r²SCAN molecular dynamics predicts that the recoil ejection of MgF4 from the surface of initially bare MgO(100), with O replaced by 2 F at 11.4 per nm² (outward normal recoil on the MgF₄ moiety as a whole, bridging ligands shared with neighbours included, surface coordination 1 Mg-F/7 F-Mg, Mg 0.45 Å down from the highest atom, 1.41 nm² surface cell, 0 K) (remark: not checked against measurements; the fragment may still share charge with the slab where its flight was stopped) has an outward kinetic energy left to the MgF4 once it has escaped (estimated after a recoil of 23.88 eV) of 0.89 eV.